* MoSiC2 (space group R3m): GGA-PBEsol mean density of states in a window of roughly ±0.4 eV centred on E_F 0.485 states/eV per atom
* PbGeCSi (space group P3m1), substitutional Sb on the Ge site (Sb(Ge)), 11.1% Sb: DFT-LDA mean density of states in a window of roughly ±0.4 eV centred on E_F 0.148 states/eV per atom
* ordered Sn0.5Si4.5C (space group Cm), neutral H interstitial (H(i)), 36-atom cell: GFN1-xTB (tight binding) mean density of states in a window of roughly ±0.4 eV centred on E_F 0.196 states/eV per atom
* CeLaTa2S2 (space group P4mm), substitutional Sc on the Ce site (Sc(Ce)), 1 in 4: GGA-PBE mean density of states in a window of roughly ±0.4 eV centred on E_F 1.300 states/eV per atom, DOS spin polarization near E_F 15.24 %, total spin magnetic moment of the cell 1.548 Bohr magnetons, highest spin magnetic moment among all atomic sites 0.425 Bohr magnetons
* WMoTe2Se2, 2D sheet: optB88-vdW mean density of states in a window of roughly ±0.4 eV centred on E_F 0.258 states/eV per atom, mixing enthalpy ΔH_mix with respect to WMoTe4 and WMoSe4 in the same 2D structure -47.60 meV per atom
* C16 Zr2Ni (space group I4/mcm): GGA-PBEsol mean density of states in a window of roughly ±0.4 eV centred on E_F 1.179 states/eV per atom
* YHf2Zr (space group Pmm2): GGA-PBE mean density of states in a window of roughly ±0.4 eV centred on E_F 0.993 states/eV per atom
* ordered Ta0.5Nb0.5N (space group P-6m2), substitutional F on the N site (F(N)) (next to 6 Nb), 25% F: GGA-PBE mean density of states in a window of roughly ±0.4 eV centred on E_F 0.349 states/eV per atom
* CrTiN2 (space group R-3m), Ta substituting for Ti, 1 in 7: r2SCAN meta-GGA mean density of states in a window of roughly ±0.4 eV centred on E_F 0.279 states/eV per atom, DOS spin polarization near E_F -49.69 %, total spin magnetic moment of the cell 13.46 Bohr magnetons, highest spin magnetic moment among all atomic sites 2.212 Bohr magnetons
* TaWC (space group P3m1): GGA-PBE mean density of states in a window of roughly ±0.4 eV centred on E_F 0.362 states/eV per atom
* Ti2CrN3 (space group P-3m1): r2SCAN meta-GGA mean density of states in a window of roughly ±0.4 eV centred on E_F 0.362 states/eV per atom, DOS spin polarization near E_F -0.14 %, highest spin magnetic moment among all atomic sites 2.670 Bohr magnetons
* LuZrPtAu3 (space group Cm): GGA-PBEsol mean density of states in a window of roughly ±0.4 eV centred on E_F 0.348 states/eV per atom